When a neutral Fe vacancy in AlCoFe2 (space group P4/mmm) (calculated in a cell of 32 atoms) is calculated with DFT (PBE), the D(E) averaged from about 0.4 eV below to about 0.4 eV above EF is 0.880 states/eV per atom, the spin polarization near the Fermi level is -56.81 %, the net magnetic moment of the simulation cell (spin only) is 45.2 μ_B and the max. atomic spin moment ms is 2.492 μ_B.
When the (11-20) surface of GaAlAs2 (space group P3m1) (10.0 Å film) is calculated with PBE+D3 (remark: doubtful: it includes the strain energy of another functional's geometry), the surface energy is 0.8 J/m^2.